| Compound | Symmetry | System | Method | Remark | Computed Eg [eV] |
|---|---|---|---|---|---|
| Ga2BP3 | P3m1 | +2.4% uniaxial strain along [0001], other dimensions held | GW (G₀W₀@HSE06) | doubtful: the k-points may have missed a band edge, or a crossing of bands | 1.8 |
| PdAg3N | Pm-3m | - | DFT (LDA) | - | 0.0 |
| antifluorite K2S | - | - | DFT (PBEsol) | - | 2.4 |
| rhombohedral Ba4HIN2 | R-3m, no. 166 | - | PBE0+SOC | - | 2.7 |